{"formula": "reaction Ni(EtCp)2* → Ni(EtCp)* + (EtCp)* on Ni/Si-terminated NiSi(111) precovered with 5.2 Cl per nm²", "case": "cell cross-section 1.54 nm^2", "xc": "rev-vdW-DF2", "remark": "the layer rearranges into a higher form than its reference, and a lower one may exist; the search may have missed a lower arrangement of the layer; a lower path may have been missed; DFT didn't follow the whole path; the saddle is mainly another motion than the bond's breaking", "Ni-C distance in the transition state (breaking bond) [Å]": 2.31, "magnitude of the transition state's imaginary frequency (rigid slab) [cm-1]": 44, "net Bader charge on the adsorbate in the transition state [e]": -1.27, "zero-point correction to the forward barrier [eV]": -0.06}